Simulation summary

zinc-blende GaAs (F-43m), Os on Ga's site, charge 0, spin 1/2, about C3v symmetry, nucleus: As with 1 Os at 2.38 Å and 3 Ga at 2.46 to 2.49 Å, 2.38 Å from the atom with the most spin, mean of 3 alike / DD-PBE0 on HSE06 geometries (remark: sensitive to the k-mesh; rough, as it's sensitive to the k-mesh; the isotropic part lacks core polarization) / Fermi contact hyperfine constant of ⁷⁵As: -9.42 MHz / axial hyperfine interaction parameter b for ⁷⁵As (where A∥ = a + 2b): -3.06 MHz